Task: estimate the LDA result for beta-sodium azide.
Answer: volume 13.2 Å³/atom